Calculated properties

r2SCAN gives KBeBO$_3$ (space group No. 12) an electronic contribution to the dielectric constant of 2.44.
r2SCAN gives Cs$_2$PbB$_2$O$_5$ (space group No. 5) an electronic contribution to the dielectric constant of 2.92, a lowest zone-center optical phonon frequency of 51 1/cm and a wavenumber of the highest vibrational mode at the Brillouin zone center with TO–LO splitting of 1381 1/cm.
r2SCAN gives AgPbBr$_3$ (space group No. 161) an electronic contribution to the dielectric constant of 4.86.
r2SCAN predicts that KLu$_2$F$_7$ (space group No. 65) has an electronic contribution to the dielectric constant of 2.12.